First-principles data

We ran r2SCAN+rVV10 on Pd3P2Se6S2 in P-3m1 and found that its bandgap pressure coefficient αP is -204 meV/GPa, its computed band gap volume deformation potential is 3.78 eV, its computed volume deformation potential of the minimum direct band gap is 3.45 eV and its bulk modulus under hydrostatic loading is 18.5 GPa. We ran r²SCAN on FePd6Cu in P4/mmm and found that its Fe-3d N(EF) per eV per Fe atom is 0.62, its Pd-4d N(EF) per eV per Pd atom is 0.83 and its Cu-3d N(EF) per eV per Cu atom is 0.26. When RbGa3S5 in P21/c is calculated with r2SCAN+rVV10, the electron effective mass for density of states calculations is 0.44 m0, the conduction band effective density of states Nc at 300 K is 7.3e+18 cm^-3, the E_CB2 − E_CB1 is 0.26 eV, the hole eff. mass is 2.6 m0, the mdh* is 3.1 m0 and the 300 K effective density of valence-band states NV is 1.4e+20 cm^-3. We ran r2SCAN+U on SrFeCmO4 in I4mm and found that its E_f is -2.81 eV per atom. We ran r²SCAN on La3PdAg2 in Cmmm and found that its interband contribution to ε2 at 0.5 eV is 64, its interband contribution to ε2 at 0.75 eV is 35, its interband contribution to ε2 at 1 eV is 22, its interband contribution to ε2 at 1.25 eV is 17, its interband contribution to ε2 at 1.5 eV is 13 and its interband contribution to ε2 at 2 eV is 12. When C17H17NO5 in P-1 is calculated with HSE, the computed smallest direct gap is 4.10 eV and the computed band gap in the presence of spin-orbit coupling is 4.08 eV. When LaAu3Al in P63/mmc is calculated with r²SCAN, the plasma frequency is 4.34 eV, the √⟨v_F²⟩ is 4.52 ×10⁵ m/s, the product of resistivity and mean free path is 13.5 ×10⁻¹⁶ Ω m², the lowest free-carrier plasma energy is 4.23 eV, the Drude plasma energy (maximum over directions) is 4.55 eV and the best-axis ρλ is 12.5 ×10⁻¹⁶ Ω m². We ran r2SCAN+rVV10 on KNaSn2I6 in R3 and found that its E_f is -0.91 eV per atom. We ran HSE on Ca2ZrVO6 in P21/c and found that its computed bandgap is 2.48 eV. When CaCuP2O7 in P-1 is calculated with r²SCAN, the volume dependence of the magnetic moment, ∂ln m/∂ln V is -0.02 and the bulk modulus under hydrostatic loading is 57.9 GPa. We ran r²SCAN on Pt6Zn5Ga in Immm and found that its interband contribution to ε2 at 3 eV is 10 and its interband contribution to ε2 at 5 eV is 6.3. We ran r2SCAN+rVV10 on C12H24Br2FeN24O6 in P-1 and found that its elastic constant C45 is 2.6 GPa, its elastic constant C46 is -1.4 GPa and its elastic constant C56 is -0.4 GPa. We ran r2SCAN+U+rVV10 on TiCl3 in C2/m and found that its mean atoms-in-molecules (AIM) basin volume for Ti is 9.5 Å3 and its mean atoms-in-molecules (AIM) basin volume for Cl is 29.0 Å3. When Cs3Tl(SO4)2 in P-3m1 is calculated with r²SCAN, the mean atoms-in-molecules (AIM) basin volume for Cs is 35.3 Å3, the mean atoms-in-molecules (AIM) basin volume for Tl is 27.6 Å3, the mean atoms-in-molecules (AIM) basin volume for S is 3.6 Å3 and the mean atoms-in-molecules (AIM) basin volume for O is 17.4 Å3. We ran r²SCAN on YbMnIrGe2 in I-4m2 and found that its plasma frequency is 2.16 eV, its √⟨v_F²⟩ is 1.95 ×10⁵ m/s, its product of resistivity and mean free path is 24.3 ×10⁻¹⁶ Ω m², its lowest free-carrier plasma energy is 1.90 eV, its Drude plasma energy (maximum over directions) is 2.28 eV and its best-axis ρλ is 22.2 ×10⁻¹⁶ Ω m². When Mg3SnTe4 in P2/c is calculated with r2SCAN+rVV10, the E_f is -0.79 eV per atom.